First-principles data

crystal & symmetry & system & theory & remark & result \\
\hline
AsPTe$_3$ & C2/m & - & r2SCAN+D3(BJ) & - & hole mass (harmonic mean over directions) 0.131 m_e \\
Ge$_3$N$_8$Si$_2$Sn & Pm & - & GGA-PBEsol & doubtful & hole mass (harmonic mean over directions) 1.718 m_e \\
SSb$_2$Te$_2$ & R3m & - & PBE+D3(BJ) & - & hole mass (harmonic mean over directions) 0.179 m_e \\
tetradymite (Bi$_2$STe$_2$) & R$\bar{3}$m & - & LDA (VWN) & doubtful: the gap is so narrow that the bands may be inverted & hole mass (harmonic mean over directions) 0.138 m_e \\
3R-molybdenum disulfide & - & 2D slab, thickness of 2 layers & DFT-LDA & - & hole mass (harmonic mean over directions) 0.975 m_e \\
α-germanium monosulfide & - & 2D slab, thickness of 4 layers & GGA-PBE & doubtful & hole mass (harmonic mean over directions) 2.086 m_e \\
Ge$_4$Li$_4$Nb$_3$O$_{20}$Ta & Pm & - & GGA-PBE & - & hole mass (harmonic mean over directions) 2.563 m_e; energy of mixing from LiGeNbO5 and LiGeTaO5 in the Pnma structure 0.494 meV/atom \\
HfPb$_2$S$_6$Zr & Pmc2$_1$ & - & GGA-PBE & - & hole mass (harmonic mean over directions) 0.556 m_e \\